1. CaCu$_5$As$_4$ (P-3m1, No. 164): PET-MAD-S 1.6 (machine-learned potential) (remark: without LO-TO splitting) highest Γ-point phonon frequency 218 cm-1